Calculated properties

At the one-shot HSE06 on r²SCAN+rVV10 orbitals and geometries level, a freestanding ZrO2 membrane with (-111) faces and 6 cation layers, derived from the monoclinic P21/c polymorph (bare, doped with 1 Ba for Zr and 1 O vacancy per 44 Å² cell, dopants in the second cation layer) (remark: not checked against measurements) shows a solution energy (taking up rock-salt BaO and giving off monoclinic ZrO2) of 1.544 eV per Ba.